Task: estimate the DFT-r2SCAN result for tetragonal Tl3FeCl5 (I4/mcm).
Answer: magnetization M 0.00 μB/atom

Task: estimate the DFT-r2SCAN result for orthorhombic La3Pd4Ge4 (Immm).
Answer: magnetization M 0.00 μB/atom

Q: What does DFT-r2SCAN give for Ba4ZrNb9O18 (I4/mmm)?
A: The magnetization M is 0.00 μB/atom.

Task: estimate the r2SCAN+rVV10 result for Sc3TlO (Pm-3m).
Answer: magnetization M 0.00 μB/atom

Q: What does DFT-r2SCAN give for orthorhombic MgCrO4 (Cmcm)?
A: The magnetization M is 0.00 μB/atom.

Task: estimate the optB86b-vdW result for monoclinic HfTe3 (P2_1/m).
Answer: magnetization M 0.00 μB/atom

Q: What does r2SCAN+rVV10 give for monoclinic As4O5Cl2 (P2_1/c)?
A: The magnetization M is 0.00 μB/atom.

Task: estimate the DFT-r2SCAN result for tetragonal Zr2AgCd (P4mm).
Answer: magnetization M 0.00 μB/atom

Task: estimate the DFT-r2SCAN result for CaScAlSiO6 (P21/c).
Answer: magnetization M 0.00 μB/atom

Task: estimate the DFT-r2SCAN result for hexagonal ScNbN2 (P6_3/mmc).
Answer: magnetization M 0.00 μB/atom

Task: estimate the DFT-HSE06 result for monoclinic YGa3N4 (Cm).
Answer: magnetization M 0.00 μB/atom

Q: What does r2SCAN+U give for KMn3O6 (Cm)?
A: The magnetization M is 0.00 μB/atom.

Q: What does PBE0 give for rhombohedral TmBiO3 (R3c) (remark: 4f moments left out)?
A: The magnetization M is 0.00 μB/atom.

Task: estimate the r2SCAN+rVV10 result for Cs2Pd3S4 (Fmmm).
Answer: magnetization M 0.00 μB/atom

Task: estimate the DFT-HSE06 result for wurtz-stannite Li2CdGeS4.
Answer: magnetization M 0.00 μB/atom

Q: What does r2SCAN+U give for rhombohedral TiV(PO4)2 (R3) (remark: the magnetic order is undecided)?
A: The magnetization M is 0.08 μB/atom.